Computed values

We ran HSE03 on orthorhombic Pt2Mg4YSr [Amm2] and found that its D(E) averaged from about 0.2 eV below to about 0.2 eV above E_F is 0.486 states/eV per atom.
When tetragonal Ga2PdCaGe [I4mm] is calculated with optB86b-vdW, the D(E) averaged from about 0.2 eV below to about 0.2 eV above E_F is 0.329 states/eV per atom.
We ran r²SCAN on orthorhombic FeBiO3 (at 6 GPa) (remark: not the ground state) and found that its a-axis length is 5.618 Å, its cell length b is 7.738 Å, its lattice parameter c is 5.390 Å, its mass density is 8.868 g/cm³, its average nearest-neighbor distance ⟨d_NN⟩ is 2.065 Å and its shortest Fe nearest-neighbour distance is 2.011 Å. In experiments on FeBiO3 (R3c) at ambient pressure, the density is 8.37 g/cm³.
When monoclinic C14H8Se2 [P21/c] is calculated with HSE06+D3(BJ) (remark: doubtful), the m_h* (harmonic average over directions) is 3.226 m0.
When monoclinic PtTi2Se6 [C2/m] (at 4.5 GPa) is calculated with r2SCAN+D3(BJ), the longest Se bond length in the first coordination shell is 2.531 Å and the (V − V_0)/V_0 is -9.391 %.
We ran r2SCAN+rVV10 on MoO3-II (shear strain of +4.5% between the [100] and [010] directions) and found that its onset of the high-absorption region (α ≥ 10/μm) is 3.353 eV, its 589 nm reflectivity is 20.54 %, its real refractive index (589 nm) is 2.658, its extinction coefficient k at 589 nm is 0.000, its real refractive index (193 nm) is 1.613 and its extinction coefficient k at 193 nm is 1.302. Experiment gives unstrained MoO3 (Pnma) a refractive index of 2.3.
When tetragonal CrOF2 [P4/mmm] is calculated with GGA-PBEsol (remark: not the ground state; doubtful: two programs disagree under PBEsol), the C33 is 548.8 GPa.
We ran HSE on orthorhombic CuBiBaTe2Se [Cmc21] and found that its calculated VBM–CBM gap is 1.38 eV.